DFT results

the reaction Ir(EtCp)(chd)* → Ir(EtCp)* + chd* on Ir(211) precovered with 7.7 CO per nm², 1.82 nm² cell, chd: 1,3-cyclohexadiene
functional: rev-vdW-DF2
remark: the barrier may be far too high, as the path may not begin at the reactant's lowest pose; the saddle has no imaginary mode on a rigid slab
TS Ir···C distance (bond cleavage): 2.58 Å
net adsorbate charge at the transition state from Bader analysis: 0.31 e
ΔE_ZPE‡ for the forward reaction: -0.10 eV